First-principles data

compound  space group  system  method  magnetization M [Bohr magnetons per atom]
W2Mo2Co  Cm  (010) surface, 7.8 Å film  DFT-r2SCAN  0.27
ScCoGe  -  (10-10) film, about 11 Å thick (on the ordered crystal's own axes), with Ti for the outermost Sc  DFT (LDA)  0.02